First-principles data

Q: What does MS0 give for a sheet of PbMn2I6 [C2/m] (1 layer)?
A: The magnetic moment is 1.11 μB/atom.

Task: estimate the HSE06 hybrid DFT result for Cu11Al [P-62m].
Answer: computed band gap 0.00 eV

Task: estimate the HSE06 hybrid DFT result for NbW2Mo4 [Fmmm] (remark: doubtful: it includes the strain energy of another functional's geometry).
Answer: formation energy -0.03 eV/atom

Q: What does vdW-DF give for a neutral Sn interstitial in NbSn2S6 [R-3] (36-atom cell, from the pure elements) (remark: doubtful: it includes the strain energy of another functional's geometry)?
A: The formation energy is 0.34 eV.

Task: estimate the MGGAC result for YScPd [P31m].
Answer: density of states within about 0.4 eV of the Fermi level 0.993 states/eV per atom

Task: estimate the GGA-PBEsol result for RhAgF6 [R-3].
Answer: density of states within about 0.4 eV of the Fermi level 0.660 states/eV per atom, spin polarisation near the Fermi level -46.96 % and largest spin moment on one atom 0.806 μB

Task: estimate the r2SCAN meta-GGA result for Ga at the Al position (site 4 of 4) in Pt3Ni4Al7 [P4/mmm] (7.14% Ga doping).
Answer: density of states within about 0.4 eV of the Fermi level 0.379 states/eV per atom

Task: estimate the r2SCAN+D3(BJ) result for P at the S position (site 3 of 3) in Pt2S3 (platinum sesquisulfide) [C2/m] (1 of 18 replaced).
Answer: lattice constant a 6.190 Å, lattice constant b 3.572 Å, lattice constant c 16.27 Å, mean distance from the doped site to its 3 nearest neighbours 2.241 Å and change in volume per atom -0.063 %

Task: estimate the GW (G₀W₀@r2SCAN) result for Rh at the Sn position in α-tin monosulfide (1 of 16 replaced).
Answer: computed widest gap near the Fermi level 0.531 eV and computed gap between filled and empty levels 0.531 eV
Experiment gives undoped SnS (Pnma) a band gap of 1.09 eV.

Task: estimate the r2SCAN meta-GGA result for La3Pt4ZnCd3 [Cm].
Answer: computed band gap 0.00 eV

Q: What does HSE12s give for Fe5Pt2PdNi2 [Pmmm]?
A: The computed band gap is 0.00 eV.

Q: What does PET-MAD-S 1.6 (machine-learned potential) give for a neutral C-site vacancy (site 5 of 7) in TiHf5NbC7 [Cm] (relative to the pure elements, supercell of 42 atoms)?
A: The formation energy is 1.44 eV.